Computed values

- hydroxylated (001) face of anatase-phase TiO2 bearing 4.7 terminal OH groups per square nanometer, surface Ti atom (bonded to 4 O, and to O of the adsorbate; 1.5 Å below the adsorbate-free surface's top heavy atom) beside reacted acetone (turned into C3H7O2 (with OH from the slab, on Ti)), at a coverage of 0.78/nm²: r²SCAN+rVV10 (remark: the real surface's full reconstruction is left out; other products may be lower) shortest bond length Ti-O 1.77 Å, longest bond length Ti-O 2.04 Å, bond length Ti-O (to the adsorbate) 1.82 Å